Computed values

We ran HSE06+D3 on Y2Pt2GeI [R-3m] (no spin) and found that its volume is 24 Å3/atom.
When monoclinic Na₂Mn₂As₂O₇(AsO₄) [C2, monoclinic] is calculated with r2SCAN+U, the mass per unit volume is 3.73 g/cm^3, the decomposition energy ΔEd (compound minus competing phases) is 53 meV/atom and the total DOS at the Fermi energy is 0.12 per eV per atom.
We ran r2SCAN on K6MgSi8 [R-3] and found that its formation energy per atom is -0.1 eV atom⁻¹.
When monoclinic RbTcCl₅ [C2/c, monoclinic] is calculated with r2SCAN+rVV10, the computed lowest direct bandgap is 1.42 eV.
As measured, Sr2NiWO6 (tetragonal double perovskite, I4/m) has a density of 6.97 g/cm³ (powder, nanostructure, 292 K, X-ray density, nanocrystalline, 49 nm crystallites, XRD Rietveld refinement). We ran r2SCAN+U on tetragonal Sr₂NiWO₆ [I4/m, tetragonal] and found that its mass per unit volume is 6.94 g/cm^3 and its decomposition energy ΔEd (compound minus competing phases) is -33 meV/atom.
When Cs2HfF6 [P-3m1] is calculated with PBEsol, the centre of gravity of the occupied Cs p-orbital PDOS is -3.82 eV.
When Pt4B3 [C2/m] is calculated with r2SCAN, the mass per unit volume is 16.20 g/cm^3, the decomposition energy ΔEd (compound minus competing phases) is 124 meV/atom, the cohesive energy Ec is 6.02 eV atom⁻¹ and the total DOS at the Fermi energy is 0.33 per eV per atom.
We ran r2SCAN+U on Cr2VO5 [Cmcm] and found that its volume is 11 Å3/atom.